Q: What does Stillinger-Weber (force field) give for Cd$_2$Hg$_4$Zn$_6$Te$_9$Se$_3$ [Fmm2, no. 42]?
A: The mean atomic volume is 29.4 Å^3/atom.

Q: What does HSE06+D3 give for AlSCl [P3m1, no. 156]?
A: The mean atomic volume is 23.9 Å^3/atom.

Q: What does HSE06 give for Ag$_3$PTe$_4$ [Pmn2$_1$, no. 31]?
A: The mean atomic volume is 30.7 Å^3/atom.

Task: estimate the r2SCAN+D3(BJ) result for ordered TaWS$_{1.5}$Se$_{2.5}$ [Cm, no. 8].
Answer: mean atomic volume 20.4 Å^3/atom

Q: What does r2SCAN give for MnGaB [Cmmm, no. 65]?
A: The mean atomic volume is 10.8 Å^3/atom.

Task: estimate the MACE-MPA-0 (machine-learned potential) result for SnPbHgO$_2$Cl$_2$ [Cm, no. 8].
Answer: mean atomic volume 22.8 Å^3/atom

Task: estimate the PBEsol result for BaScAs [P4/nmm, no. 129].
Answer: mean atomic volume 31.8 Å^3/atom

Q: What does MACE-MPA-0 (machine-learned potential) give for SrGaBi [Pnma]?
A: The mean atomic volume is 32.5 Å^3/atom.

Task: estimate the PBEsol result for YNi$_2$In [P6$_3$/mmc, no. 194].
Answer: mean atomic volume 17.1 Å^3/atom

Task: estimate the PET-OMat-S (machine-learned potential) result for MnGaGe [P4/nmm, no. 129].
Answer: mean atomic volume 15.1 Å^3/atom

Task: estimate the SevenNet-l3i5 (machine-learned potential) result for LiBaBiI$_6$ [P312, no. 149].
Answer: mean atomic volume 45.4 Å^3/atom

Task: estimate the r2SCAN+D3(BJ) result for Hf$_2$PtSe$_4$S$_2$ [Cm, no. 8].
Answer: mean atomic volume 23.1 Å^3/atom